{"formula": "rhombohedral Ta2Ti3Ir", "sg": "R-3m", "xc": "HSE06 hybrid DFT", "computed band gap [eV]": 0.0}
{"formula": "WSe3", "sg": "Im-3", "case": "-3% biaxial strain in the (001) plane, other dimensions held", "xc": "r2SCAN meta-GGA", "lowest optical phonon at the zone centre (negative if imaginary) [cm⁻¹]": 85.77}